First-principles data

compound; symmetry; method; c33 [GPa]; c44 [GPa]; Drude ħω_p (rms average over x, y and z) [eV]; ωp (basal plane) [eV]; c-axis Drude plasma frequency [eV]; directionally averaged resistivity–mean free path product [10⁻¹⁶ Ω m²]
Ca2MgAl3; R-3m; DFT (PBEsol); 111.5; 36.13; 5.713; 6.130; 4.769; 11.32